Task: estimate the rev-vdW-DF2 result for Ir4Ag2Rh (space group Cmcm) (remark: doubtful: it includes the strain energy of another functional's geometry).
Answer: energy of mixing from Ir4Rh3 and Ir4Ag3 in the I4/mmm structure 112.4 meV/atom